We ran PBEsol+D3 on the (110) surface of copper aluminum ditelluride (I-42d, no. 122) (film 6.5 angstroms in thickness) and found that its E_vac − E_CBM is 4.9 eV.